First-principles data

When indium on the cadmium site adjacent to phosphorus on the tellurium site in CdTe is calculated with r²SCAN, the lowest energy found at a separation of 5.44 Å relative to the nearest-neighbor pair (charge state 0) is 0.29 eV.
We ran r²SCAN on zinc on the aluminum site adjacent to zirconium on the aluminum site in sapphire (Al<sub>2</sub>O<sub>3</sub>) and found that its lowest energy found at a separation of 3.85 Å relative to the nearest-neighbor pair (charge state 0) is 0.33 eV.